DFT results

At the r2SCAN+U level, Sr2AlV2O9 (P21/m) shows a maximum local magnetic moment of 0.69 μ_B, a saturation magnetic polarisation Js of 0.00 T and a magnetic energy difference ΔE = E_other − EFM (lowest-energy other order) of -2 meV per magnetic atom.

According to r2SCAN meta-GGA, IrMo2O6 (P42/mnm) has a maximum local magnetic moment of 0.29 μ_B, a saturation magnetic polarisation Js of 0.12 T, a Fermi-level spin polarization magnitude of 96 % and a magnetic energy difference ΔE = E_other − EFM (lowest-energy other order) of 5.7 meV per magnetic atom.

At the r2SCAN meta-GGA level, NiTi2Te4 (P2/c) shows a maximum local magnetic moment of 0.69 μ_B, a saturation magnetic polarisation Js of 0.01 T, a Fermi-level spin polarization magnitude of 54 % and a magnetic energy difference ΔE = E_other − EFM (lowest-energy other order) of -11 meV per magnetic atom.

According to r2SCAN+U+rVV10, Co2TiSi4O12 (P-1) (remark: the magnetic order is undecided) has a maximum local magnetic moment of 2.57 μ_B, a saturation magnetic polarisation Js of 0.31 T and a magnetic energy difference ΔE = E_other − EFM (lowest-energy other order) of 0.0 meV per magnetic atom.

According to r2SCAN meta-GGA, Co2Pd3 (I4/mmm) has a maximum local magnetic moment of 2.23 μ_B, a saturation magnetic polarisation Js of 0.89 T, a Fermi-level spin polarization magnitude of 64 % and a magnetic energy difference ΔE = E_other − EFM (lowest-energy other order) of 29 meV per magnetic atom.

At the r2SCAN+U level, CaCeAlO4 (I4mm) (remark: the magnetic order is undecided) shows a maximum local magnetic moment of 0.93 μ_B, a saturation magnetic polarisation Js of 0.14 T and a magnetic energy difference ΔE = E_other − EFM (lowest-energy other order) of 0.0 meV per magnetic atom.

At the r2SCAN meta-GGA level, Fe2PdCu (P4mm) shows a maximum local magnetic moment of 3.13 μ_B, a saturation magnetic polarisation Js of 1.43 T, a Fermi-level spin polarization magnitude of 70 % and a magnetic energy difference ΔE = E_other − EFM (lowest-energy other order) of 25 meV per magnetic atom.

At the r2SCAN+U+rVV10 level, PbFe7(SO4)8(OH)7·H2O (P1) shows a maximum local magnetic moment of 4.05 μ_B, a saturation magnetic polarisation Js of 0.00 T and a magnetic energy difference ΔE = E_other − EFM (lowest-energy other order) of -60 meV per magnetic atom.

According to r2SCAN meta-GGA, Gd3As5O12 (I-43m) (remark: the magnetic order is undecided) has a maximum local magnetic moment of 6.85 μ_B, a saturation magnetic polarisation Js of 0.27 T and a magnetic energy difference ΔE = E_other − EFM (lowest-energy other order) of -1 meV per magnetic atom.

According to r2SCAN meta-GGA, La17GdO24ICl5 (P1) (remark: the magnetic order is undecided) has a maximum local magnetic moment of 6.90 μ_B, a saturation magnetic polarisation Js of 0.08 T and a magnetic energy difference ΔE = E_other − EFM (lowest-energy other order) of 0.0 meV per magnetic atom.

According to r2SCAN meta-GGA, Mn2Ir3Ge2 (I4/mmm) has a maximum local magnetic moment of 3.63 μ_B, a saturation magnetic polarisation Js of 0.00 T, a Fermi-level spin polarization magnitude of 0.00 % and a magnetic energy difference ΔE = E_other − EFM (lowest-energy other order) of -107 meV per magnetic atom.

According to r2SCAN+rVV10, La3Ga2O2Br (I-4m2) (remark: the magnetic order is undecided) has a maximum local magnetic moment of 0.10 μ_B, a saturation magnetic polarisation Js of 0.02 T and a Fermi-level spin polarization magnitude of 7 %.

According to r2SCAN+U, Ni5O6 (C2/m) (remark: the magnetic order is undecided) has a maximum local magnetic moment of 1.66 μ_B, a saturation magnetic polarisation Js of 0.22 T and a magnetic energy difference ΔE = E_other − EFM (lowest-energy other order) of -46 meV per magnetic atom.

According to r2SCAN+U, Mg7Co2O9 (Cmmm) has a maximum local magnetic moment of 2.57 μ_B, a saturation magnetic polarisation Js of 0.00 T and a magnetic energy difference ΔE = E_other − EFM (lowest-energy other order) of -91 meV per magnetic atom.

At the r2SCAN meta-GGA level, CaFe2Si2 (I4/mmm) shows a maximum local magnetic moment of 2.35 μ_B, a saturation magnetic polarisation Js of 0.00 T, a Fermi-level spin polarization magnitude of 0.00 % and a magnetic energy difference ΔE = E_other − EFM (lowest-energy other order) of -7 meV per magnetic atom.

At the r2SCAN+U level, CuTa16Mo7O48 (C2/m) (remark: the magnetic order is undecided) shows a maximum local magnetic moment of 1.83 μ_B, a saturation magnetic polarisation Js of 0.00 T and a magnetic energy difference ΔE = E_other − EFM (lowest-energy other order) of -12 meV per magnetic atom.